Simulation summary

r2SCAN+U gives beta-vanadium pentoxide in P2_1/m, no. 11 a bulk modulus of 48 GPa, a shear modulus μ of 38 GPa and a Young's modulus of elasticity of 90 GPa. When V2O5 (Pmmn) is measured, the bulk modulus is 50 GPa. r2SCAN predicts that zinc-blende lithium bromide has a bulk modulus of 21 GPa, a shear modulus μ of 7 GPa and a Young's modulus of elasticity of 20 GPa. Experimentally, LiBr (NaCl structure, Fm-3m) has a bulk modulus of 23.52 GPa (ultrasonic), a shear modulus of 15.02 GPa (polycrystal, 298 K, Voigt-Reuss-Hill average of single-crystal constants, from single-crystal elastic constants) and a Young's modulus of 37.67 GPa (polycrystal, 298 K, Voigt-Reuss-Hill average of single-crystal constants, from single-crystal elastic constants). r2SCAN+rVV10 gives CuTaNbSe4 in P2/m, no. 10 a bulk modulus of 89 GPa, a shear modulus μ of 44 GPa and a Young's modulus of elasticity of 114 GPa. PBEsol predicts that LuPaRh2 in P2_1/c, no. 14 has a bulk modulus of 131 GPa, a shear modulus μ of 38 GPa and a Young's modulus of elasticity of 103 GPa. r2SCAN+U predicts that Mn3Pd7O20 in P2/m has a bulk modulus of 85 GPa, a shear modulus μ of 46 GPa and a Young's modulus of elasticity of 118 GPa. r2SCAN gives Ti4Fe3Rh in Im-3m, no. 229 a bulk modulus of 127 GPa, a shear modulus μ of 76 GPa and a Young's modulus of elasticity of 190 GPa. r2SCAN+rVV10 predicts that Li2LaPd2 in I4/mmm has a bulk modulus of 55 GPa, a shear modulus μ of 19 GPa and a Young's modulus of elasticity of 52 GPa. r2SCAN gives Bi2HgF8 in C2/m, no. 12 a bulk modulus of 72 GPa, a shear modulus μ of 26 GPa and a Young's modulus of elasticity of 68 GPa.